First-principles data

[GGA-PBEsol] MgTiRhIn (space group F-43m): bulk elastic modulus = 131 GPa
[GGA-PBEsol] Mn2Co4Al3In3 (space group I4/mmm): bulk elastic modulus = 142 GPa
[PET-MAD-S 1.6 (machine-learned potential)] CuAuSn (space group R-3m, rhombohedral): bulk elastic modulus = 92 GPa
[LDA] TiSiC2 (space group R3m): bulk elastic modulus = 203 GPa
[GGA-PBEsol] Rb2Mg2PBi (space group P4mm, tetragonal): bulk elastic modulus = 23 GPa
[PET-OMAD-S (machine-learned potential)] Ga5Al2P4As3 (space group R3m): bulk elastic modulus = 73 GPa
[PET-OMAD-S (machine-learned potential)] Hf2NbZn (space group P4/mmm, tetragonal): bulk elastic modulus = 109 GPa
[GGA-PBEsol] CaSr3S4 (space group P4/mmm, tetragonal): bulk elastic modulus = 55 GPa
[r²SCAN] Cd7Sn3 (space group C2/m, monoclinic): bulk elastic modulus = 53 GPa
[MACE-MPA-0 (machine-learned potential)] PtCuAl2 (space group P-6m2, hexagonal): bulk elastic modulus = 125 GPa
[GGA-PBEsol] Mg6InAl (space group Amm2, orthorhombic): bulk elastic modulus = 43 GPa
[EAM (force field)] TiFeCo3Au (space group R3m, rhombohedral): bulk elastic modulus = 176 GPa